According to r2SCAN+rVV10, a surface Ru atom (bonded to 9 Ru, and to I of the adsorbate; 1.2 Å below the adsorbate-free surface's top heavy atom) beside intact adsorbed HI on Ru(0001), with a quarter layer of O in hcp hollows (2×2) (coverage 0.99 per nm²) (remark: at best metastable, as a reacted form is lower) has a shortest bond length Ru-Ru of 2.58 Å, a longest bond length Ru-Ru of 2.72 Å and a bond length Ru-I (to the adsorbate) of 2.72 Å.